gas-phase ligand-exchange reaction RuCl₄ + Al(C₂H₅)₃ → Ru(C₂H₅)Cl₃ + Al(C₂H₅)₂Cl | transition-state theory with Eckart tunneling on ωB97M-V//ωB97X-D3(BJ) (ωB97X-V for some structures) (remark: not checked against measurements; a ground state's spin is unsure; part of the path wasn't followed, so the barrier may be higher; overstated, as the saddle lies below the reactants) | common logarithm of the limiting high-pressure reaction probability per collision at 100 °C -1.2 | common logarithm of the limiting high-pressure reaction probability per collision at 200 °C -2.2 | common logarithm of the limiting high-pressure reaction probability per collision at 300 °C -2.8 | common logarithm of the limiting high-pressure reaction probability per collision at 400 °C -3.2
reaction Co(iPr-amd)* + H* → Co* + HiPr-amd* on Co/Si-terminated CoSi2(110), HiPr-amd: N,N'-diisopropylacetamidine, iPr-amd: N,N'-diisopropylacetamidinate | harmonic transition-state theory on optB88-vdW//rev-vdW-DF2 (remark: the same calculation in rev-vdW-DF2 missed its lab check on barriers) | log10 of the forward reaction rate per site in s⁻¹ at unit coverages and 200 °C 2.6 | log10 of the forward reaction rate per site in s⁻¹ at unit coverages and 300 °C 4.5 | log10 of the forward reaction rate per site in s⁻¹ at unit coverages and 400 °C 5.9 | log₁₀(k_−1/s⁻¹), reverse step, per site with θ = 1 for each reacting adsorbate, T = 300 °C 3.9